First-principles data

orthorhombic Sc6Cu5Zn(010) in Cmmm, #65, d_slab = 13.7 Å
functional: r2SCAN
average nearest-neighbour interatomic distance: 2.689 Å
film thickness t from the outermost nuclear positions: 11.72 Å
separation of the closest pair of atoms: 2.641 Å

Mg2HgZnS4 in P3m1, (11-20) surface, 4.0 Å film
functional: HSE06
IP: 6.88 eV

monoclinic LuBiO4 in C2/c, #15
functional: PBEsol
electron effective mass: 0.24 m_e

monoclinic Sc3Al3N2O6 in C2/m, #12, V(N)^0, 28-atom supercell
functional: MS2
calculated widest DOS gap near the Fermi level E_F: 0.749 eV
calculated occupied-unoccupied gap: 0.146 eV

orthorhombic Mg6CuGa in Amm2, #38, Mn(Mg) (site 2 of 4), 1-in-24 replacement
functional: PBEsol
density of states N(E) averaged over approximately E_F ± 0.4 eV: 0.376 states/eV per atom
spin polarisation near the Fermi level: -11.28 %
M_tot per cell: 3.334 μB
largest on-site spin moment: 3.397 μB

rhombohedral Ag5In in R3m, #160, Mg(In), 1-in-4 replacement
functional: HSE06
remark: doubtful
density of states N(E) averaged over approximately E_F ± 0.4 eV: 0.239 states/eV per atom

tetragonal Sr2Zn7Al in P-4m2, #115, Al(i)^0, supercell size: 30 atoms, reference: pure elements
functional: HSE06
remark: doubtful: it includes the strain energy of another functional's geometry
formation enthalpy: 1.38 eV

monoclinic Ga8P2As5Sb in Pm, #6, Zn(Ga) (site 5 of 8), 1-in-16 replacement
functional: PBEsol
calculated occupied-unoccupied gap: 0.000 eV